Relaxed structures from a DFT study of the reaction O-Mn(iPr-amd)* + H2O → O-Mn(OH)* + HiPr-amd (co-reactant's ligand exchange; following O-H* + Mn(iPr-amd)2 → O-Mn(iPr-amd)* + HiPr-amd; the grafted Mn is bonded to one O and one OH of the surface; iPr-amd = N,N'-diisopropylacetamidinato) on α-cristobalite SiO2(101) with 4.9 single silanols per nm²

They can include metastable forms and reference structures, such as a clean host or a free molecule. Learned potentials proposed many of the starting structures, and made any amorphous part.

A slab (C8H32MnN2O64Si32, net moment 5 μB), relaxed in r2SCAN+rVV10 with the first 40 atoms held:
139
Lattice="12.8567 0 0 -2.0524 12.6918 0 0 0 27.5" pbc="T T F"
H 7.08 2.814 6
H 3.353 5.987 6
H -0.375 9.16 6
H 8.755 12.333 6
H 1.73 0.184 6.474
H 10.859 3.357 6.474
H 7.132 6.53 6.474
H 3.405 9.703 6.474
O 5.86 1.102 7.332
O 2.133 4.275 7.332
O 11.262 7.448 7.332
O 7.535 10.621 7.332
Si 6.589 2.542 7.355
Si 2.862 5.715 7.355
Si -0.866 8.888 7.355
Si 8.264 12.061 7.355
Si 2.254 0.294 7.843
O 9.266 0.518 7.774
Si 11.383 3.467 7.843
O 5.539 3.691 7.774
Si 7.656 6.64 7.843
O 1.812 6.864 7.774
Si 3.929 9.813 7.843
O 10.942 10.037 7.774
O 0 2.816 7.898
O 9.129 5.989 7.898
O 5.402 9.162 7.898
O 1.675 12.335 7.898
Si 5.232 0.017 8.345
O 2.383 1.84 8.29
Si 1.505 3.19 8.345
O 11.512 5.013 8.29
Si 10.634 6.363 8.345
O 7.785 8.186 8.29
Si 6.907 9.536 8.345
O 4.058 11.358 8.29
O 7.806 2.577 8.414
O 4.078 5.75 8.414
O 0.351 8.923 8.414
O 9.48 12.096 8.414
Si 9.102 1.717 8.861
O 10.408 2.671 8.864
Si 5.377 4.894 8.859
O 6.683 5.844 8.865
Si 1.651 8.069 8.854
O 2.955 9.019 8.864
Si 10.776 11.24 8.852
O -0.773 12.19 8.865
O 5.283 0.643 9.827
O 1.52 3.813 9.831
O 10.654 6.986 9.831
O 6.97 10.167 9.818
O 8.886 1.167 10.364
O 5.165 4.368 10.375
O 1.445 7.545 10.371
O 10.554 10.689 10.356
O 5.479 8.512 11.224
Si 6.264 9.936 11.241
O 1.723 11.695 11.225
Si 4.623 0.397 11.27
O 0.032 2.17 11.267
Si 0.848 3.572 11.272
O 9.202 5.325 11.279
Si 9.986 6.745 11.274
O 5.254 11.156 11.502
O 3.616 1.625 11.57
O -0.148 4.797 11.603
O 8.972 7.957 11.596
Si 9.337 1.318 11.914
Si 5.636 4.549 11.917
Si 1.924 7.72 11.908
Si 11.025 10.872 11.892
O 10.827 0.72 12.106
O 7.111 3.934 12.122
O 3.402 7.127 12.118
O -0.35 10.259 12.082
O 9.454 2.881 12.344
Si 1.182 10.664 12.344
O -1.709 12.429 12.321
O 5.741 0.351 12.424
Si 12.361 1.117 12.389
O 2.012 3.56 12.394
Si 8.66 4.282 12.405
O 5.738 6.104 12.363
O 11.151 6.765 12.398
Si 4.948 7.514 12.391
O 2.011 9.282 12.363
O 7.412 9.933 12.384
Si 3.348 2.713 12.737
Si -0.382 5.91 12.76
O 0.894 6.897 12.844
Si 8.728 9.071 12.752
O 10.008 10.057 12.845
Si 5.011 12.142 12.787
O 8.314 0.501 12.854
O 4.601 3.727 12.857
O 5.23 8.215 13.834
O 1.428 11.365 13.821
O -0.205 1.742 13.869
O 8.962 4.914 13.88
H 5.098 9.178 13.908
H 1.155 12.29 13.936
H 12.358 2.643 14.045
O 3.081 1.88 14.12
H 8.672 5.818 14.051
O 4.775 11.251 14.079
O -0.623 5.146 14.18
O 8.483 8.299 14.165
H 2.177 1.951 14.449
H 11.309 5.137 14.46
H 7.567 8.326 14.469
H 0.282 8.783 14.769
H 2.589 7.603 14.972
Mn 3.207 10.952 15.192
C 0.105 8.574 15.826
H -0.454 7.637 15.895
H 1.76 6.412 15.979
C 2.301 7.36 15.998
H 4.544 1.71 16.174
H -0.515 9.379 16.226
H 6.227 1.256 16.467
N 2.17 9.725 16.488
H 3.216 7.239 16.579
C 1.438 8.475 16.571
C 5.276 1.495 16.953
N 2.591 11.86 16.958
C 1.996 10.731 17.344
H 5.419 2.393 17.557
H 1.228 8.235 17.623
C 4.831 0.323 17.816
H 3.88 0.599 18.298
H 0.199 10.209 18.388
H 4.771 12.482 18.447
C 1.198 10.587 18.61
C 5.865 0.041 18.907
H 1.103 11.533 19.136
H 1.674 9.865 19.276
H 6.008 0.915 19.547
H 3.512 11.894 19.538

A slab (H16MnO65Si32, net moment 5 μB), relaxed in r2SCAN+rVV10 with the first 40 atoms held:
114
Lattice="12.8567 0 0 -2.0524 12.6918 0 0 0 27.5" pbc="T T F"
H 7.08 2.814 6
H 3.353 5.987 6
H -0.375 9.16 6
H 8.755 12.333 6
H 1.73 0.184 6.474
H 10.859 3.357 6.474
H 7.132 6.53 6.474
H 3.405 9.703 6.474
O 5.86 1.102 7.332
O 2.133 4.275 7.332
O 11.262 7.448 7.332
O 7.535 10.621 7.332
Si 6.589 2.542 7.355
Si 2.862 5.715 7.355
Si -0.866 8.888 7.355
Si 8.264 12.061 7.355
Si 2.254 0.294 7.843
O 9.266 0.518 7.774
Si 11.383 3.467 7.843
O 5.539 3.691 7.774
Si 7.656 6.64 7.843
O 1.812 6.864 7.774
Si 3.929 9.813 7.843
O 10.942 10.037 7.774
O 0 2.816 7.898
O 9.129 5.989 7.898
O 5.402 9.162 7.898
O 1.675 12.335 7.898
Si 5.232 0.017 8.345
O 2.383 1.84 8.29
Si 1.505 3.19 8.345
O 11.512 5.013 8.29
Si 10.634 6.363 8.345
O 7.785 8.186 8.29
Si 6.907 9.536 8.345
O 4.058 11.358 8.29
O 7.806 2.577 8.414
O 4.078 5.75 8.414
O 0.351 8.923 8.414
O 9.48 12.096 8.414
Si 1.648 8.064 8.849
Si 10.778 11.241 8.845
Si 9.108 1.719 8.855
O 10.408 2.677 8.863
Si 5.375 4.892 8.861
O 6.68 5.844 8.864
O 2.951 9.021 8.866
O -0.77 12.189 8.866
O 5.246 0.634 9.846
O 1.529 3.859 9.804
O 10.637 6.998 9.829
O 6.968 10.153 9.827
O 1.423 7.499 10.346
O 10.568 10.679 10.343
O 8.944 1.134 10.351
O 5.168 4.339 10.366
O 0.139 2.138 11.208
Si 0.878 3.581 11.245
O 5.486 8.497 11.246
Si 4.62 0.391 11.309
O 9.223 5.337 11.289
Si 9.998 6.758 11.292
Si 6.296 9.901 11.265
O 1.782 11.655 11.291
O -0.172 4.753 11.599
O 5.287 11.126 11.55
O 3.6 1.573 11.704
O 8.991 7.968 11.65
Si 9.43 1.341 11.886
Si 5.662 4.518 11.904
Si 1.94 7.643 11.87
Si 11.058 10.874 11.867
O 3.417 7.034 12.028
O 10.918 0.757 12.129
O 7.135 3.893 12.086
O -0.331 10.212 12.065
O 9.515 2.905 12.264
O 2.059 3.629 12.337
O 5.774 6.075 12.326
O 2.059 9.211 12.297
Si 1.206 10.566 12.329
O -1.615 12.427 12.277
O 5.781 0.354 12.445
Si 12.467 1.129 12.368
Si 8.671 4.277 12.392
O 11.188 6.774 12.387
Si 4.941 7.456 12.37
O 7.429 9.905 12.413
O 8.396 0.528 12.824
Si 3.335 2.751 12.803
Si -0.378 5.876 12.752
O 0.913 6.853 12.834
Si 8.778 9.093 12.804
O 10.027 10.122 12.841
Si 5.102 12.18 12.767
O 4.639 3.71 12.865
O -0.141 1.835 13.815
O 5.135 8.101 13.847
O 8.789 4.906 13.88
O 1.417 11.199 13.86
H 5.039 9.055 13.971
H 0.787 1.885 14.104
O 4.805 11.418 14.143
O 2.853 2.139 14.211
H 9.672 5.096 14.218
O -0.708 5.157 14.171
H -0.431 4.24 14.278
O 8.672 8.457 14.282
H 0.664 11.649 14.263
H 7.925 7.881 14.467
H 3.367 1.541 14.832
Mn 3.185 12.048 14.895
O 4.006 0.465 15.797
H 4.181 0.871 16.647

A slab (H16MnO65Si32, net moment 5 μB), relaxed in r2SCAN+rVV10 with the first 40 atoms held:
114
Lattice="12.8567 0 0 -2.0524 12.6918 0 0 0 27.5" pbc="T T F"
H 7.08 2.814 6
H 3.353 5.987 6
H -0.375 9.16 6
H 8.755 12.333 6
H 1.73 0.184 6.474
H 10.859 3.357 6.474
H 7.132 6.53 6.474
H 3.405 9.703 6.474
O 5.86 1.102 7.332
O 2.133 4.275 7.332
O 11.262 7.448 7.332
O 7.535 10.621 7.332
Si 6.589 2.542 7.355
Si 2.862 5.715 7.355
Si -0.866 8.888 7.355
Si 8.264 12.061 7.355
Si 2.254 0.294 7.843
O 9.266 0.518 7.774
Si 11.383 3.467 7.843
O 5.539 3.691 7.774
Si 7.656 6.64 7.843
O 1.812 6.864 7.774
Si 3.929 9.813 7.843
O 10.942 10.037 7.774
O 0 2.816 7.898
O 9.129 5.989 7.898
O 5.402 9.162 7.898
O 1.675 12.335 7.898
Si 5.232 0.017 8.345
O 2.383 1.84 8.29
Si 1.505 3.19 8.345
O 11.512 5.013 8.29
Si 10.634 6.363 8.345
O 7.785 8.186 8.29
Si 6.907 9.536 8.345
O 4.058 11.358 8.29
O 7.806 2.577 8.414
O 4.078 5.75 8.414
O 0.351 8.923 8.414
O 9.48 12.096 8.414
Si 1.648 8.064 8.849
Si 10.778 11.241 8.845
Si 9.108 1.719 8.855
O 10.408 2.677 8.863
Si 5.375 4.892 8.861
O 6.68 5.844 8.864
O 2.951 9.021 8.866
O -0.77 12.189 8.866
O 5.246 0.633 9.846
O 1.528 3.859 9.804
O 10.635 6.998 9.829
O 6.97 10.154 9.827
O 1.425 7.499 10.346
O 10.566 10.678 10.343
O 8.945 1.134 10.351
O 5.169 4.339 10.367
O 0.137 2.14 11.208
Si 0.876 3.583 11.245
O 5.485 8.499 11.245
Si 4.619 0.393 11.31
O 9.221 5.339 11.291
Si 9.997 6.76 11.293
Si 6.296 9.903 11.263
O 1.778 11.659 11.293
O 5.287 11.13 11.544
O -0.173 4.755 11.598
O 3.602 1.578 11.703
O 8.99 7.97 11.651
Si 9.429 1.341 11.886
Si 5.662 4.52 11.904
Si 1.94 7.645 11.871
Si 11.057 10.874 11.867
O 3.417 7.038 12.032
O 10.917 0.757 12.131
O 7.134 3.894 12.089
O -0.333 10.212 12.064
O 9.515 2.906 12.262
O 2.058 3.632 12.335
O 5.774 6.078 12.325
O 2.058 9.213 12.296
Si 1.204 10.568 12.329
O -1.616 12.428 12.275
O 5.778 0.352 12.449
Si 12.466 1.13 12.368
Si 8.67 4.277 12.393
O 11.187 6.777 12.388
Si 4.942 7.459 12.371
O 7.428 9.909 12.412
O 8.394 0.529 12.823
Si 3.334 2.755 12.803
Si -0.379 5.878 12.752
O 0.913 6.855 12.834
Si 8.775 9.096 12.804
O 10.025 10.124 12.842
Si 5.102 12.179 12.765
O 4.637 3.714 12.866
O -0.141 1.835 13.815
O 5.141 8.104 13.846
O 8.79 4.903 13.882
O 1.412 11.2 13.862
H 5.041 9.058 13.97
H 0.788 1.885 14.104
O 4.805 11.412 14.137
O 2.85 2.141 14.209
H 9.673 5.098 14.219
O -0.707 5.158 14.17
H -0.434 4.24 14.276
O 8.667 8.462 14.283
H 0.655 11.648 14.261
H 7.912 7.897 14.47
H 3.373 1.555 14.835
Mn 3.184 12.055 14.88
O 4.035 0.491 15.795
H 4.224 0.904 16.639

A slab (H16MnO65Si32, net moment 5 μB), relaxed in r2SCAN+rVV10 with the first 40 atoms held:
114
Lattice="12.8567 0 0 -2.0524 12.6918 0 0 0 27.5" pbc="T T F"
H 7.08 2.814 6
H 3.353 5.987 6
H -0.375 9.16 6
H 8.755 12.333 6
H 1.73 0.184 6.474
H 10.859 3.357 6.474
H 7.132 6.53 6.474
H 3.405 9.703 6.474
O 5.86 1.102 7.332
O 2.133 4.275 7.332
O 11.262 7.448 7.332
O 7.535 10.621 7.332
Si 6.589 2.542 7.355
Si 2.862 5.715 7.355
Si -0.866 8.888 7.355
Si 8.264 12.061 7.355
Si 2.254 0.294 7.843
O 9.266 0.518 7.774
Si 11.383 3.467 7.843
O 5.539 3.691 7.774
Si 7.656 6.64 7.843
O 1.812 6.864 7.774
Si 3.929 9.813 7.843
O 10.942 10.037 7.774
O 0 2.816 7.898
O 9.129 5.989 7.898
O 5.402 9.162 7.898
O 1.675 12.335 7.898
Si 5.232 0.017 8.345
O 2.383 1.84 8.29
Si 1.505 3.19 8.345
O 11.512 5.013 8.29
Si 10.634 6.363 8.345
O 7.785 8.186 8.29
Si 6.907 9.536 8.345
O 4.058 11.358 8.29
O 7.806 2.577 8.414
O 4.078 5.75 8.414
O 0.351 8.923 8.414
O 9.48 12.096 8.414
Si 1.648 8.063 8.85
Si 10.778 11.24 8.848
Si 9.11 1.721 8.852
O 10.409 2.679 8.862
Si 5.376 4.89 8.859
O 6.679 5.846 8.863
O 2.95 9.02 8.866
O -0.771 12.189 8.866
O 5.238 0.635 9.844
O 1.527 3.861 9.803
O 10.667 7.014 9.818
O 6.928 10.147 9.837
O 1.424 7.485 10.341
O 10.562 10.68 10.348
O 8.954 1.153 10.354
O 5.187 4.311 10.357
O 0.157 2.137 11.22
Si 0.88 3.588 11.246
O 9.192 5.353 11.208
Si 4.609 0.41 11.31
Si 9.989 6.762 11.255
O 5.465 8.529 11.314
Si 6.273 9.933 11.295
O 1.768 11.675 11.308
O -0.184 4.754 11.591
O 8.982 7.972 11.596
O 5.299 11.178 11.608
O 3.587 1.598 11.689
Si 9.44 1.384 11.884
Si 5.668 4.522 11.893
Si 1.924 7.644 11.871
Si 11.045 10.866 11.877
O 10.919 0.787 12.143
O 7.147 3.916 12.121
O 3.392 7.02 12.054
O -0.34 10.216 12.076
O 9.548 2.955 12.247
O 2.061 3.662 12.336
O 5.78 6.088 12.261
O 2.045 9.213 12.27
Si 1.201 10.571 12.336
O -1.639 12.418 12.295
O 5.769 0.397 12.443
Si 12.472 1.135 12.382
Si 8.688 4.316 12.354
O 11.147 6.758 12.385
Si 4.912 7.446 12.394
O 7.436 9.929 12.419
Si -0.402 5.876 12.74
O 8.388 0.618 12.829
Si 3.333 2.771 12.796
O 0.877 6.866 12.827
Si 8.759 9.068 12.771
O 10.016 10.091 12.845
Si 5.103 12.259 12.805
O 4.643 3.724 12.861
O -0.125 1.841 13.826
O 8.903 5.023 13.811
O 4.955 8.045 13.894
O 1.422 11.177 13.872
H 0.807 1.895 14.104
O 2.845 2.161 14.202
H 9.805 4.986 14.159
O -0.753 5.152 14.156
H 8.646 7.382 14.236
O 8.509 8.336 14.193
H 5.75 8.487 14.206
O 4.841 11.589 14.223
H -0.404 4.264 14.296
H 0.681 11.63 14.293
H 3.327 1.529 14.819
Mn 3.167 12.066 14.927
O 3.893 0.425 15.785
H 3.993 0.805 16.659

A slab (H16MnO65Si32, net moment 5 μB), relaxed in r2SCAN+rVV10 with the first 40 atoms held:
114
Lattice="12.8567 0 0 -2.0524 12.6918 0 0 0 27.5" pbc="T T F"
H 7.08 2.814 6
H 3.353 5.987 6
H -0.375 9.16 6
H 8.755 12.333 6
H 1.73 0.184 6.474
H 10.859 3.357 6.474
H 7.132 6.53 6.474
H 3.405 9.703 6.474
O 5.86 1.102 7.332
O 2.133 4.275 7.332
O 11.262 7.448 7.332
O 7.535 10.621 7.332
Si 6.589 2.542 7.355
Si 2.862 5.715 7.355
Si -0.866 8.888 7.355
Si 8.264 12.061 7.355
Si 2.254 0.294 7.843
O 9.266 0.518 7.774
Si 11.383 3.467 7.843
O 5.539 3.691 7.774
Si 7.656 6.64 7.843
O 1.812 6.864 7.774
Si 3.929 9.813 7.843
O 10.942 10.037 7.774
O 0 2.816 7.898
O 9.129 5.989 7.898
O 5.402 9.162 7.898
O 1.675 12.335 7.898
Si 5.232 0.017 8.345
O 2.383 1.84 8.29
Si 1.505 3.19 8.345
O 11.512 5.013 8.29
Si 10.634 6.363 8.345
O 7.785 8.186 8.29
Si 6.907 9.536 8.345
O 4.058 11.358 8.29
O 7.806 2.577 8.414
O 4.078 5.75 8.414
O 0.351 8.923 8.414
O 9.48 12.096 8.414
Si 9.107 1.718 8.856
O 10.408 2.677 8.862
Si 5.379 4.893 8.854
O 6.679 5.85 8.864
Si 1.65 8.068 8.851
O 2.955 9.018 8.866
Si 10.774 11.237 8.851
O -0.774 12.187 8.865
O 5.246 0.622 9.84
O 1.531 3.831 9.825
O 10.661 7.013 9.82
O 6.941 10.175 9.817
O 10.532 10.661 10.34
O 8.931 1.157 10.358
O 5.192 4.345 10.364
O 1.456 7.51 10.359
O 0.112 2.148 11.25
O 9.195 5.348 11.218
Si 4.612 0.423 11.31
Si 0.872 3.577 11.271
Si 9.979 6.764 11.255
O 5.43 8.584 11.263
Si 6.246 9.998 11.254
O 1.701 11.739 11.344
O 5.264 11.235 11.528
O 3.628 1.675 11.606
O -0.154 4.783 11.604
O 8.955 7.965 11.588
Si 9.4 1.37 11.896
Si 5.666 4.564 11.898
Si 1.905 7.721 11.897
Si 11.037 10.839 11.867
O -0.352 10.186 12.019
O 10.879 0.768 12.135
O 7.135 3.962 12.154
O 3.382 7.115 12.161
O 9.518 2.944 12.259
O 5.777 6.144 12.261
Si 4.926 7.502 12.348
O 2.046 9.285 12.3
O -1.675 12.399 12.264
O 5.768 0.433 12.431
Si 12.432 1.105 12.381
O 2.03 3.621 12.4
Si 8.689 4.319 12.373
O 11.136 6.771 12.386
O 7.408 9.971 12.376
Si 1.149 10.648 12.404
Si -0.4 5.908 12.743
Si 8.71 9.087 12.733
O 8.353 0.61 12.848
Si 3.364 2.776 12.76
O 0.861 6.924 12.84
O 10 10.058 12.838
Si 5.054 12.259 12.798
O 4.609 3.808 12.858
O -0.185 1.785 13.844
O 8.92 5.028 13.825
O 5.117 8.194 13.852
O 1.294 11.264 13.89
H 6.049 8.295 14.118
O 8.304 8.348 14.132
O 4.894 11.427 14.134
H 0.717 1.729 14.187
O 3.02 2.053 14.176
H 9.82 4.974 14.176
O -0.738 5.192 14.166
H -0.376 4.312 14.318
H 8.659 7.465 14.286
H 3.477 1.232 14.389
Mn 3.847 9.939 14.617
H 1.404 10.586 14.618
O 2.255 9.471 15.503
H 1.94 8.59 15.711

A slab (H16MnO65Si32, net moment 5 μB), relaxed in r2SCAN+rVV10 with the first 40 atoms held:
114
Lattice="12.8567 0 0 -2.0524 12.6918 0 0 0 27.5" pbc="T T F"
H 7.08 2.814 6
H 3.353 5.987 6
H -0.375 9.16 6
H 8.755 12.333 6
H 1.73 0.184 6.474
H 10.859 3.357 6.474
H 7.132 6.53 6.474
H 3.405 9.703 6.474
O 5.86 1.102 7.332
O 2.133 4.275 7.332
O 11.262 7.448 7.332
O 7.535 10.621 7.332
Si 6.589 2.542 7.355
Si 2.862 5.715 7.355
Si -0.866 8.888 7.355
Si 8.264 12.061 7.355
Si 2.254 0.294 7.843
O 9.266 0.518 7.774
Si 11.383 3.467 7.843
O 5.539 3.691 7.774
Si 7.656 6.64 7.843
O 1.812 6.864 7.774
Si 3.929 9.813 7.843
O 10.942 10.037 7.774
O 0 2.816 7.898
O 9.129 5.989 7.898
O 5.402 9.162 7.898
O 1.675 12.335 7.898
Si 5.232 0.017 8.345
O 2.383 1.84 8.29
Si 1.505 3.19 8.345
O 11.512 5.013 8.29
Si 10.634 6.363 8.345
O 7.785 8.186 8.29
Si 6.907 9.536 8.345
O 4.058 11.358 8.29
O 7.806 2.577 8.414
O 4.078 5.75 8.414
O 0.351 8.923 8.414
O 9.48 12.096 8.414
Si 9.107 1.719 8.856
O 10.408 2.677 8.862
Si 5.379 4.893 8.853
O 6.679 5.85 8.864
Si 1.65 8.067 8.851
O 2.955 9.018 8.866
Si 10.774 11.237 8.851
O -0.774 12.187 8.865
O 5.245 0.62 9.841
O 1.531 3.832 9.825
O 10.662 7.014 9.819
O 6.94 10.176 9.817
O 10.532 10.662 10.34
O 8.931 1.158 10.357
O 5.192 4.345 10.364
O 1.458 7.504 10.357
O 0.112 2.149 11.25
O 9.193 5.352 11.217
Si 4.612 0.425 11.312
Si 0.871 3.579 11.271
Si 9.979 6.766 11.254
O 5.426 8.588 11.264
Si 6.245 10.001 11.254
O 1.697 11.743 11.35
O 5.266 11.239 11.531
O 3.631 1.679 11.607
O -0.156 4.783 11.603
O 8.956 7.968 11.586
Si 9.401 1.374 11.896
Si 5.667 4.567 11.897
Si 1.905 7.72 11.895
Si 11.036 10.84 11.868
O -0.354 10.186 12.02
O 10.879 0.77 12.136
O 7.135 3.964 12.154
O 3.382 7.115 12.164
O 9.52 2.948 12.256
O 5.779 6.148 12.258
Si 4.926 7.504 12.349
O 2.044 9.285 12.289
O -1.675 12.4 12.265
O 5.768 0.433 12.434
Si 12.432 1.107 12.381
O 2.029 3.623 12.4
Si 8.69 4.322 12.372
O 11.136 6.772 12.386
O 7.407 9.971 12.376
Si 1.148 10.645 12.404
Si -0.401 5.909 12.742
Si 8.71 9.088 12.733
O 8.353 0.618 12.849
Si 3.365 2.781 12.76
O 0.861 6.923 12.839
O 9.998 10.06 12.84
Si 5.057 12.263 12.801
O 4.61 3.814 12.859
O -0.185 1.787 13.844
O 8.922 5.03 13.824
O 5.123 8.193 13.853
O 1.296 11.251 13.895
H 6.056 8.289 14.117
O 8.304 8.347 14.13
O 4.904 11.435 14.14
H 0.718 1.731 14.187
O 3.02 2.059 14.177
H 9.822 4.976 14.173
O -0.739 5.191 14.165
H -0.379 4.309 14.314
H 8.66 7.464 14.283
H 3.486 1.245 14.396
Mn 3.86 9.948 14.628
H 1.403 10.569 14.616
O 2.273 9.444 15.498
H 1.979 8.556 15.703
